Q: What does GGA-PBEsol give for Zn at the Co position (ZnCo) (6-fold site) in μ-Ta₆Co₇ (substitution level 1/28)?
A: The DOS near EF (about ±0.4 eV) is 1.141 states/eV per atom.

Q: What does HSE06 hybrid DFT give for WAl₄ (Cm, no. 8)?
A: The DOS near EF (about ±0.4 eV) is 0.250 states/eV per atom.

Task: estimate the TM result for Fe at the Rh position (Fe(Rh)) in V₇Rh (Im3̄m, no. 229) (substitution level 1/4).
Answer: DOS near EF (about ±0.4 eV) 1.248 states/eV per atom

Q: What does GGA-PBEsol give for neutral C at an interstitial site (Cᵢ) in LaPt₂ZnSi (P4/nmm, no. 129) (supercell size: 30 atoms)?
A: The DOS near EF (about ±0.4 eV) is 0.559 states/eV per atom.

Q: What does GGA-PBEsol give for a neutral missing Pt atom (VPt) in TiWCoPt (Pmmm, no. 47) (supercell size: 32 atoms)?
A: The DOS near EF (about ±0.4 eV) is 0.963 states/eV per atom.

Q: What does HISS give for L12 TaCo3 (Pm-3m)?
A: The DOS near EF (about ±0.4 eV) is 0.364 states/eV per atom.

Task: estimate the GGA-PBEsol result for TaNb₂W₂Mo (Amm2, no. 38).
Answer: DOS near EF (about ±0.4 eV) 0.690 states/eV per atom

Task: estimate the r2SCAN+SOC result for TiNbC (R3m, no. 160).
Answer: DOS near EF (about ±0.4 eV) 0.668 states/eV per atom